Simulation summary

PBE gives Al5 Cu1 Mo2 (space group P4/mmm, tetragonal) a V/N of 14.8 Å^3/atom.

revTPSS predicts that indium suboxide (space group Pn-3m, cubic) has a V/N of 21.4 Å^3/atom.

r²SCAN+D3(BJ) predicts that F2 Na5 P1 (space group P4/mmm, tetragonal) has a V/N of 19.8 Å^3/atom.

PBEsol gives CoPdZnIn (space group F-43m) (at 4 GPa) a V/N of 14.2 Å^3/atom.

PET-OMAD-S (machine-learned potential) predicts that Hf3NbO8 (space group Pmm2) (-2.25% uniaxial strain along [001], other dimensions held) has an E(ε) − E(0) of 5.871 meV per atom and a uniaxial tensile stress (negative in compression) of -8.222 GPa.

PBEsol predicts that Ta2W2HfC5 (space group C2) (at 8 GPa) has an a-axis lattice constant of 6.406 Å, a b-axis length of 5.157 Å, a unit-cell parameter c of 6.595 Å, a density of 14.76 g/cm³, an average nearest-neighbor distance of 2.166 Å and an average of the 6 shortest interatomic distances from the Hf site of 2.259 Å.

PBE predicts that mercury telluride (space group P3221, trigonal) has a hole eff. mass (directional harmonic avg.) of 0.634 mₑ. In the lab, HgTe (zincblende, F-43m) shows a hole mass of 0.4 m_e.

r2SCAN gives ordered Cd0.5Zn0.5Se0.5S0.5 (space group Pmm2, orthorhombic) ((001)-plane biaxial strain: -2%) a V/N of 23.6 Å^3/atom.